At the r²SCAN+rVV10 level, Au₂CSe (space group Pc) shows a net moment of 0.00 μB/atom.
At the r²SCAN+U level, Cu4FeGa3Rh2O11 (space group P3m1) (remark: the magnetic order is undecided) shows a net moment of 0.00 μB/atom.
At the r2SCAN level, the (0001) surface of Ti5Si (space group R32) shows a surface energy of 2.19 J/m2.
At the r2SCAN level, CuLa₂SiN₄ (space group P2₁/m) shows a volume of 16.1 Å³/atom.
At the r2SCAN level, ZnGeC (space group P-3) shows a density of 5.00 g/cm³, an energy above competing phases of 63 meV/atom, a cohesive energy of 4.26 eV/atom and a states at Fermi level of 0.14 per eV per atom.
At the r2SCAN level, Ni5Zn (space group P-62m) shows a density of 9.15 g/cm³, an energy above competing phases of 52 meV/atom, a cohesive energy of 4.16 eV/atom and a states at Fermi level of 1.34 per eV per atom.
At the r²SCAN+rVV10 level, Hg₄PoTe₃ (space group P3₁21) shows a net moment of 0.00 μB/atom.
According to r²SCAN+rVV10, RhPt₃O₅ (space group P4₂/m) has a density of 11.51 g/cm³, an energy above competing phases of 65 meV/atom, a cohesive energy of 4.89 eV/atom and a states at Fermi level of 0.27 per eV per atom.
According to r²SCAN+rVV10, FeTe₂(410) surface (space group Pnma) (spin polarisation off) has a surface energy of 0.82 J/m2.
At the r2SCAN level, NbGeAs (space group P4/nmm) shows a density of 7.81 g/cm³, an energy above competing phases of 21 meV/atom, a cohesive energy of 4.89 eV/atom and a states at Fermi level of 0.31 per eV per atom.
At the r2SCAN level, Al₂BaGe (space group P2₁/m) shows a density of 4.39 g/cm³, an energy above competing phases of 48 meV/atom, a cohesive energy of 3.68 eV/atom and a states at Fermi level of 0.28 per eV per atom.
At the r2SCAN level, HgTeS3 (space group P31) shows an energy of formation of -0.04 eV/atom.